[PBE] GeSiC2 (space group P-4m2), -2.25% biaxial strain in the (001) plane: volume = 11.0 Å³/atom
[LDA] Sn4SeSTe2 (space group P4/mmm): formation energy = -0.35 eV/atom
[PBEsol] TiCuKN2 (space group P-4m2), ε_biax = +0.5% in the (001) plane: computed smallest direct gap = 1.260 eV
[LDA] fcc aluminum, ε_biax = -1.2% in the (110) plane (remark: doubtful: it includes the strain energy of another functional's geometry): energy relative to the unstrained cell = -1.400 meV/atom
[r²SCAN] ordered Si0.5Ge2.5P4 (space group Pm), under 2 GPa pressure: lattice constant a = 9.720 Å, lattice constant b = 3.717 Å, lattice constant c = 9.778 Å, density = 3.437 g/cm³, mean distance to the nearest neighbour = 2.280 Å, shortest distance from Si to its first shell of neighbours = 2.192 Å
[PBEsol] Cs2NaInF6 (space group Fm-3m): static dielectric constant = 7.7
[PBEsol] Cs4SnS4 (space group P-43m), +2.4% biaxial strain in the (001) plane: volume = 38.1 Å³/atom
[PBE+D3] ordered Cd0.25Zn0.75Te (space group Amm2), +2.4% strain applied along the [001] axis: volume = 30.2 Å³/atom